Computed values

Q: What does a mean-field microkinetic model on optB88-vdW//rev-vdW-DF2 (worse than guessing on published processes) give for thermal ALD of WSi2 on Si-terminated tetragonal WSi2(112) using WCl5 and then SiH3Cl (doses: 10 Pa for 2 s then 100 Pa for 10 s, with 5 s purges) (remark: this model missed its lab check; some by-products' volatility is assumed; saturation is unsure, as dense layers rebuild the surface; no growth of WSi2; that may be false, as this functional puts deposition too far uphill; the outcome rests on a by-product's vapour pressure, which is very unsure)?
A: The net number of Si atoms deposited per unit area per cycle at 200 °C is 0.00 atoms/nm² and the net number of W atoms deposited per unit area per cycle at 200 °C is 0.00 atoms/nm².

Task: estimate the HSE06 on r²SCAN geometries result for In-site-doped InP (F-43m) with 7.3×10²⁰ Cd atoms per cm³ (3.7% of that sublattice) (ordered doping with neutral centers, lattice parameters constrained to undoped r2SCAN+rVV10 values, excluding spin-orbit coupling) (remark: not checked against measurements).
Answer: Fermi level depth below the valence band maximum (undoped host, rigid-band approximation, same hole concentration) 0.204 eV and Fermi-level density of states N(EF) for the same number of holes in rigid host bands 5.5e+21 per eV per cm³

Task: estimate the PBE0-D3(BJ)//ωB97X-D3(BJ) result for the gas-phase dissociative ionization e⁻ + AcOnBu → nBu + OAc⁺ (rearranged) + 2 e⁻ (parent molecule: butyl acetate).
Answer: reaction threshold energy from thermochemistry at 0 K 11.46 eV

Task: estimate the HSE06-D3(BJ)//r²SCAN+rVV10 result for the reaction MoCl5 → MoCl4* + Cl* at a full inhibitor layer of butanethiol (bound by BuSH + OH* → C4H9S* + H2O; 3.1 per nm²) on amorphous Ta2O5 with 4.7 OH per nm² (1.27 nm² cell) (remark: not checked against measurements; an unconfirmed saddle; one patch of a glass that a learned potential made; other bonds change too; the slab has a lower form).
Answer: saddle-point energy relative to the isolated reactants -0.97 eV

Task: estimate the PBEsol on rescaled r²SCAN geometries result for a free-standing (100) nanofilm (thickness 0.38 nm) of rhodium (Fm-3m) (d = 2 ML, current parallel to [011], T = 300 K) (remark: not checked against measurements; functionals differ widely on its moments).
Answer: G_ball/W (ΔEF = -0.2 eV) 12.6 G₀/nm, G_ball/W (ΔEF = -0.1 eV) 12.8 G₀/nm, G_ball/W (ΔEF = +0.1 eV) 11.4 G₀/nm and G_ball/W (ΔEF = +0.2 eV) 9.62 G₀/nm

Task: estimate the r²SCAN+rVV10 result for the reaction InCp → In* + C5H5* (InCp = (cyclopentadienyl)indium) on amorphous Al2O3 with 7.2 OH per nm² (1.11 nm² cell) (remark: one patch of a glass that a learned potential made; other bonds change too; the slab has a lower form).
Answer: length of the new In-O bond in the product 2.50 Å and length of the new C-Al bond in the product 2.34 Å

Q: What does HSE06 on r²SCAN geometries give for an O atom (bonded to 3 In and 1 Ga; 2.73 Å from the defect) at an O vacancy (charge +2; the missing O was bonded to 2 In and 2 Ga; nearest metals In at 2.2 Å, Ga at 2.4 Å, In at 2.5 Å, Ga at 2.6 Å and Ga at 3.4 Å) in amorphous indium-gallium oxide (3:1 In:Ga) (remark: such values missed their lab check; a learned potential made the glass; includes a lasting rearrangement of the glass)?
A: The ¹⁷O quadrupole coupling constant (C_Q) is 2.38 MHz.

Task: estimate the HSE06 on r²SCAN geometries result for an H atom (neighbours Ga at 1.61 Å (which has 3 O), Zn at 1.79 Å (4 O); nearest O at 2.71 and 2.76 Å) at an O vacancy holding two H (charge 0; as two H on metals; the missing O was bonded to 2 Ga and 1 Zn; nearest metals Zn at 1.9 Å, Ga at 1.9 Å, Ga at 2.1 Å, Ga at 3.0 Å and Ga at 3.1 Å) in amorphous In-Ga-Zn-O (In:Ga:Zn = 1:1:4) (remark: such values missed their lab check, which had only other elements; a learned potential made the glass; includes a lasting rearrangement of the glass).
Answer: ²H C_Q 0.092 MHz and quadrupole asymmetry parameter η 0.12

Q: What does r2SCAN give for cobalt diffusing by the vacancy mechanism in niobium nitride (P-6m2) (on the N sublattice, in a pair with one N vacancy) (remark: not checked against measurements; a lower path may be missing; activation energies built on it missed their lab check)?
A: The Em in the (001) plane is 3.50 eV and the energy of the highest solute–vacancy exchange transition state above the lowest-energy solute–vacancy pair is 0.26 eV.

Task: estimate the r²SCAN-D4//ωB97X-D3(BJ) result for dissociative ionization of gaseous GeCl by electron impact to give Ge + Cl⁺ + 2 e⁻ (remark: not checked against measurements; an atom's spin-orbit lowering may be too small).
Answer: reaction threshold energy from thermochemistry at 0 K 17.19 eV

Q: What does HSE06 give for N on O's site in rutile SnO2 (P42/mnm) (charge +2, spin 1/2, about C1 symmetry, nucleus: Sn with 5 O at 1.94 to 2.44 Å and 1 N at 2.06 Å, 2.06 Å from the atom with the most spin) (remark: this charge is never the stable one)?
A: The Voronoi spin population of the atom is -0.006 electrons, the net s-electron spin within the atom's projector augmented-wave sphere is -0.007 electrons, the p-orbital spin population in the atom's PAW sphere is -0.007 electrons, the atomic d spin population ρd (PAW sphere) is 0.003 electrons and the atomic f spin population ρf (PAW sphere) is 0.004 electrons.

Task: estimate the r2SCAN result for slip along [001] on the (110) plane of rhodium aluminide (Pm-3m) (biaxially stretched by 2% in the plane).
Answer: modulus of the Burgers vector for this slip 3.038 Å

Q: What does transition-state theory on r²SCAN+rVV10 give for the reaction Si-N + NH3 → Si-NH2 + H-N of one molecule with one Si-N bond in Si36N22C28H54 model of a-SiCN:H at 39 at% H (a single 1.72 Å bond taken as typical, Si under attack has 2 Si–N and 2 Si–C bonds, leaving N bridges 3 Si with angles of 113° and 121° to the attacked bond) (remark: not checked against measurements; the glass is a bond-switching model; may be several orders of magnitude too high; the attacked bond doesn't fully break; a higher saddle may lie on the way; no tunnelling or back reaction)?
A: The log10(k/s⁻¹) at 25 °C, with the molecule already next to the bond is -32.3 and the log10 of the rate in s⁻¹, normalized per bond, at the equilibrium gas loading for 1 bar and 25 °C is -32.3.

Q: What does r²SCAN with semicore states give for a Ga atom (bonded to 4 O at 1.83 to 1.85 Å) in amorphous indium-gallium oxide (2:1 In:Ga) (defect-free, melt-quenched sample 1) (remark: such values missed their lab check; a learned potential made the glass)?
A: The ⁷¹Ga quadrupole coupling C_Q (eQV_zz/h) is -10.3 MHz.

Q: What does RPBE//rev-vdW-DF2 give for the loss of one F atom from adsorbed SiHF to the Co/Si-terminated CoSi(100) surface, leaving SiH* and F* (remark: not checked against measurements)?
A: The reaction energy with each species adsorbed separately is 0.31 eV.

Task: estimate the r²SCAN ΔSCF result for an interstitial hydrogen atom in aluminum nitride (charge -1, atom: N with 4 Al at 1.84 to 1.91 Å, 2.3 Å from the defect) (remark: such values missed their lab check).
Answer: N 1s core-level shift (CLS) referenced to the ideal bulk crystal -0.93 eV, initial-state contribution to the N 1s core-level shift relative to the perfect crystal -0.92 eV and ΔEB(N 1s) due to final-state effects (vs. the pristine host) -0.01 eV

Q: What does scalar-relativistic CCSD(T) give for the lithium–sodium neutral-atom pair in isolation (lowest state found, E(AB) − E(A) − E(B)) (remark: not checked against measurements)?
A: The interatomic potential energy U(r) at r = 0.6 Å is 78.76 eV, the interatomic potential energy U(r) at r = 0.7 Å is 47.39 eV, the interatomic potential energy U(r) at r = 0.8 Å is 28.91 eV, the interatomic potential energy U(r) at r = 0.9 Å is 18.07 eV, the interatomic potential energy U(r) at r = 1 Å is 11.66 eV and the interatomic potential energy U(r) at r = 1.1 Å is 7.797 eV.

Q: What does LAK + Boltzmann transport with a constant mean free path give for La2Rh3Si5 (Ibam) (r2SCAN structure, axes c < a < b) (remark: the same calculation in r2SCAN missed its lab check)?
A: The apparent carrier concentration from the magnitude of the mean Hall coefficient at 295 K is 1.40 ×10²² cm⁻³ and the Hall mobility μH at 295 K per nanometer of mean free path is 1.75 cm²/Vs.

Task: estimate the scalar-relativistic r²SCAN result for the neon–gold neutral-atom pair in isolation (lowest-energy electronic solution found).
Answer: energy spacing of the two most stable electronic configurations identified at an interatomic distance of 0.8 Å 0.61 eV, energy spacing of the two most stable electronic configurations identified at an interatomic distance of 0.9 Å 0.48 eV, energy spacing of the two most stable electronic configurations identified at an interatomic distance of 1 Å 0.45 eV and energy spacing of the two most stable electronic configurations identified at an interatomic distance of 1.1 Å 0.12 eV

Task: estimate the HSE06 result for an interstitial molybdenum atom in monoclinic hafnium oxide (total spin moment of 1 μB in the +1 charge state and 0 μB in the 0 charge state) (remark: the spin is unsure; such energies were too low in their lab check).
Answer: Eem^vert (e⁻ capture, initial q = +1) 0.51 eV and optical ionization energy (vertical) for electron detrapping from charge 0 2.15 eV

Task: estimate the ωB97M-V//ωB97X-D3(BJ) result for the gas-phase dissociation MoCl3(OtBu)⁺ → MoCl3⁺ + OtBu (remark: not checked against measurements).
Answer: dissociation energy at 0 K 4.64 eV

Q: What does ωB97M-V/SMD//B3LYP-D4 give for the aqueous cleavage of the Si-N bond of SiF3-N(SiH3)2 (a cluster model of silicon nitride) by HF2⁻ with NH4⁺ (3 further explicit waters, etchant at 1 mol/L, its parts already together, associative path) (remark: this method missed its lab check; the change with temperature is unreliable; rough, as its top isn't a saddle; ωB97M-V's Si-N barriers are far below those from measured etch rates)?
A: The ΔG‡ at 80 °C (maximum rise in G from the reactants or any prior minimum) is 38.2 kJ/mol and the log₁₀(k_TST/s⁻¹) per bond (80 °C, [preassociated etchant] = 1 M) is 7.2.

Q: What does r2SCAN give for interstitial N at the coincidence interface of Si-terminated CoSi2(111) with N-terminated wurtzite AlN(000-1) (lowest-energy interstitial position, area per solute 1.10 nm², commensurate at 9:13 surface cells, twist angle of 13.9°, in-plane strains of 0.7% and 0.7% in AlN) (remark: not checked against measurements; an idealized interface, with no sites tried inside the AlN)?
A: The segregation energy referenced to an interstitial site in bulk CoSi2 (negative values favor segregation) is -2.32 eV.

Task: estimate the PBEsol result for Ca2Pd2Ge (Fdd2) (r2SCAN structure, axes c < a < b).
Answer: specific Sharvin conductance, (111) plane 0.135 ×10¹⁵ S/m²